DFT results

When the band of the antisymmetric deformation of CH3 bonded to N (mixed with the umbrella of CH3 bonded to N; 8 modes per cell) at the reacting site before the step O-H* + O-Hf(C5H5)(NMe2)2* → (O)2Hf(C5H5)(NMe2)* + HNMe2 (earlier: HfCp(NMe2)3 binds at O-H and loses NMe2 as HNMe2) on amorphous SiO2 with a surface OH density of 4.1 nm⁻² (A_cell = 1.5 nm²) is calculated with rev-vdW-DF2 (remark: not checked against measurements; one small patch, and a learned potential made the glass), the IR intensity per cell with the field normal to the surface is 13 km/mol.